Calculated properties

(CH3)3CNH2* + O* → (CH3)3CNH* + OH* step on the (110) surface of Mo
functional: RPBE//rev-vdW-DF2
remark: a lower minimum lies just before the saddle
activation barrier from the separately adsorbed reactants: 1.04 eV

the reaction Rh(MeCp)(chd)* + O* → Rh(chd)* + cyclo[C(CH3)(O)CHCHCHCH]* on Rh(111), chd: 1,3-cyclohexadiene
functional: r²SCAN+rVV10//rev-vdW-DF2
remark: the same calculation in rev-vdW-DF2 missed its lab check; the path may rise further; only an estimate, as no saddle converged; the slab's lower magnetic state isn't used
activation barrier from the separately adsorbed reactants: 0.28 eV

elementary step CH3CH2OH* + iPr-amd* → CH3CH2O* + HiPr-amd* over Co(0001), HiPr-amd: N,N'-diisopropylacetamidine, iPr-amd: N,N'-diisopropylacetamidinate
functional: optB88-vdW//rev-vdW-DF2
remark: the same calculation in rev-vdW-DF2 missed its lab check
activation barrier from the separately adsorbed reactants: 0.16 eV

the reaction CH2C(CH)CH2* + O* → CH2C(C)CH2* + OH* on Ru(10-11)
functional: optB88-vdW//rev-vdW-DF2
remark: the same calculation in rev-vdW-DF2 missed its lab check
activation barrier from the separately adsorbed reactants: 1.21 eV